First-principles data

Calculations on the etch step *TiCl2 + *Cl → TiCl3(g) (the Ti is an adatom, and takes Cl from the terrace) on Ti(0001) with a terrace Cl coverage of 0.8 nm⁻² (1.19 nm^2 surface supercell) with RPBE//r²SCAN+rVV10 (remark: not checked against measurements; its electronic state is in doubt; other bonds change too; r2SCAN+rVV10's magnetism here may be an artefact) yield an activation energy barrier of 0.39 eV and an Ea,rev (from the adsorbed products) of 0.23 eV.
With ωB97M-V//r²SCAN+rVV10 with a CCSD(T) cluster correction, we obtain for the reaction SiCl2(g) + Cl* → SiCl3* (insertion in a surface bond) at a surface Ge atom on Cl-terminated Ge(001)-(2×1) (periodic surface cell, 2.56 nm²) (remark: not checked against measurements) a ΔE‡ (from the adsorbed state) of 0.27 eV, a transition-state energy relative to the separated reactants of -0.01 eV, an activation energy of the reverse reaction of 2.21 eV and an Ea,overall (largest energy increase from any state to a later one) of 0.27 eV.
With rev-vdW-DF2//r²SCAN+rVV10, we obtain for the reaction C2H5* → H* + C2H4(g) (β-hydride elimination; the group's β H atom goes to a surface As atom that is bonded to its site) at the two atoms of one dimer (As-C2H5 and bare As) on otherwise clean GaAs(001)-c(4×4)β (the dimer is the middle one of its block, 1.28 nm² cell) (remark: not checked against measurements; a higher saddle may lie on the way; a lower path may exist; the saddle covers only part of the step) a barrier height of 1.86 eV.
With HSE06-D3(BJ)//r²SCAN+rVV10, we obtain for the reaction O-H* + Ru(cymene)(chd) → O-Ru(chd)(cymene·H)* (Ru(cymene)(chd) = (1,3-cyclohexadiene)(p-cymene)ruthenium) on amorphous HfO2 with 6.7×10¹⁴ OH/cm² (simulation cell cross-section 1.19 nm²) (remark: r2SCAN+rVV10 missed its lab check on barriers; a lower path may exist; one patch of a glass that a learned potential made) a barrier height measured from the adsorbed state of 1.97 eV and a transition-state energy relative to the separated reactants of 0.20 eV.
With RPBE//r²SCAN+rVV10, we obtain for the reaction aniline → NHPh* + H* (by N-H scission) on pristine Cu(110) (simulation cell cross-section 1.08 nm²) (remark: r2SCAN+rVV10 missed its lab check on barriers) a barrier height measured from the adsorbed state of 1.39 eV and a transition-state energy relative to the separated reactants of 1.77 eV.
Calculations on the etch step (*N)2(*NH)SiBr + H2O(g) → (*N)2SiBr(OH)···*NH2 (H2O adding across the Si-N back bond (to *NH)) on β-Si3N4(0001) with 6.0 NH2 and 6.0 NH per nm² (1.50 nm² cell) with rev-vdW-DF2//r²SCAN+rVV10 (remark: r2SCAN+rVV10 missed its lab check on barriers; a lower path may exist) yield a barrier height ΔE‡ above the adsorbed pre-reaction complex of 1.94 eV and a transition-state energy relative to the separated reactants of 1.48 eV.
With rev-vdW-DF2//r²SCAN+rVV10, we obtain for the reaction HCOOH → CHO2* + H* (by C-H scission) on pristine Mo(110) (simulation cell cross-section 1.12 nm²) (remark: r2SCAN+rVV10 missed its lab check on barriers) a barrier height measured from the adsorbed state of 0.41 eV and a transition-state energy relative to the separated reactants of -1.28 eV.
With r²SCAN+rVV10, we obtain for the reaction O-H* + Si(nPr)(OMe)3 → O-Si(nPr)(OMe)2* + MeOH (Si(nPr)(OMe)3 = trimethoxy(propyl)silane) on TiN(111) ending in a complete oxygen layer at the would-be nitrogen sites, with every third O atom bonded to H (simulation cell cross-section 0.93 nm²) (remark: this method missed its lab check on barriers; includes a surface proton's move) a barrier height measured from the adsorbed state of 0.93 eV.